Simulation summary

Task: estimate the hybrid DFT (HSE06) result for an O vacancy with added 2 H near the interface of orthorhombic Hf0.5Zr0.5O2(100) on amorphous SiO2 (3.0 Å into the orthorhombic Hf0.5Zr0.5O2 from interface 1) (remark: one site in one model; a metastable level; this method missed its lab check).
Answer: transition level above valence band of orthorhombic Hf0.5Zr0.5O2 (+2/+1) 4.80 eV and transition level above valence band of orthorhombic Hf0.5Zr0.5O2 (+1/0) 2.36 eV

Task: estimate the TASK result for an O vacancy close to the o-Hf0.5Zr0.5O2(100)/a-Al2O3 heterointerface (2.1 Å into orthorhombic Hf0.5Zr0.5O2 from interface 2, site bonded to 1 Hf + 2 Zr) (remark: one site in one model; the same calculation in HSE06 missed its lab check).
Answer: transition level above valence band of orthorhombic Hf0.5Zr0.5O2 (+2/+1) 3.00 eV, transition level above valence band of orthorhombic Hf0.5Zr0.5O2 (+1/0) 3.59 eV and transition level above valence band of orthorhombic Hf0.5Zr0.5O2 (0/-2) 4.73 eV